RPBE gives Li1 Mg3 Pt4(201) (space group P4/mmm, tetragonal) a CO adsorption energy using the revised PBE functional of Hammer, Hansen and Nørskov of -1.453 eV.
RPBE gives Ca2 Ir1 Si1(0001) (space group R3m, rhombohedral) a CO adsorption energy using the revised PBE functional of Hammer, Hansen and Nørskov of -0.90 eV.
RPBE predicts that Ba1 Ge2 Rh2(001) (space group I4/mmm, tetragonal) has a CO adsorption energy using the revised PBE functional of Hammer, Hansen and Nørskov of -0.445 eV.
RPBE gives O9 Sc2 Ti4(01-12) (space group P-3c1, trigonal) (slab: large) a CO adsorption energy using the revised PBE functional of Hammer, Hansen and Nørskov of -0.863 eV.
RPBE gives the (001) surface of PrPt2In6Sn (space group I4/mmm) a CO adsorption energy using the revised PBE functional of Hammer, Hansen and Nørskov of -0.57 eV, a COOH adsorption energy using the revised PBE functional of Hammer, Hansen and Nørskov of -0.74 eV and a DFT-RPBE adsorption energy of CO relative to that of COOH of 0.17 eV.
RPBE gives the (11-21) surface of HfPtAl (space group P-62m) a CO adsorption energy using the revised PBE functional of Hammer, Hansen and Nørskov of -1.518 eV.
RPBE predicts that Au1 Ba1 Ga1(201) (space group P213, cubic) has a CO adsorption energy using the revised PBE functional of Hammer, Hansen and Nørskov of -0.55 eV.
RPBE predicts that Ta3 W1 (space group Immm, orthorhombic) has a CO adsorption energy using the revised PBE functional of Hammer, Hansen and Nørskov of -2.122 eV.
RPBE predicts that Pd3 Zr7(001) (space group P4/mmm, tetragonal) (slab: large) has a CO adsorption energy using the revised PBE functional of Hammer, Hansen and Nørskov of -1.672 eV.
RPBE gives Mo6 S8 Tl1(10-11) (space group R-3, rhombohedral) a CO adsorption energy using the revised PBE functional of Hammer, Hansen and Nørskov of -0.97 eV.
RPBE predicts that ordered Hf0.25Zr0.75N(01-18) (space group R-3m, rhombohedral) has a CO adsorption energy using the revised PBE functional of Hammer, Hansen and Nørskov of -0.791 eV.
RPBE gives tetragonal spinel CuRh2O4(101) (remark: relaxed again into space group Fd-3m) a CO adsorption energy using the revised PBE functional of Hammer, Hansen and Nørskov of -1.99 eV.